RbTlBi2S4 [C2, monoclinic]
functional: G0W0 with spin-orbit coupling
calculated energy gap: 1.78 eV

LiZnSb [F-43m]
functional: r2SCAN+rVV10
calculated energy gap: 1.15 eV

ScHICl [Cmc2_1, orthorhombic]
functional: HSE06+D3
calculated energy gap: 3.28 eV

CaMgAu [Pnma, orthorhombic]
functional: DFT (r2SCAN)
calculated energy gap: 0.00 eV

Re3BeAlSi4 [Imm2, orthorhombic]
functional: hybrid DFT (HSE06)
calculated energy gap: 0.43 eV

thallium fluoride-II
functional: hybrid DFT (HSE06)
calculated energy gap: 3.88 eV

tetragonal CsAuCl3 perovskite [I4/mmm]
functional: hybrid DFT (HSE06)
calculated energy gap: 0.99 eV

lithium tetrachlorozincate [Pmn2_1, orthorhombic]
functional: DD-r2SCANH with spin-orbit coupling
calculated energy gap: 8.48 eV

CuPt-type In0.5Ga0.5P
functional: hybrid DFT (HSE06)
calculated energy gap: 1.54 eV
experiment: band gap 1.85 eV (CuPt-ordered, 298 K, ordered alloy, smallest gap observed)

Ba2PtHfO6 [Fm-3m, cubic]
functional: hybrid DFT (HSE06)
calculated energy gap: 3.54 eV

NaMg(HCO2)3 [P2_13, cubic]
functional: hybrid DFT (HSE06)
calculated energy gap: 7.06 eV

BaC8 [P6/mmm]
functional: DFT (r2SCAN)
calculated energy gap: 0.00 eV

LaAlN2 [P4/nmm, tetragonal]
functional: hybrid DFT (HSE06)
calculated energy gap: 0.84 eV

Sb12B2O21 [P1, triclinic]
functional: hybrid DFT (HSE06)
calculated energy gap: 3.39 eV

PbLaAlS4 [P21]
functional: an optimally tuned hybrid with spin-orbit coupling
calculated energy gap: 3.09 eV

TaVO5 [P4/n, tetragonal]
functional: DFT (r2SCAN)
calculated energy gap: 2.30 eV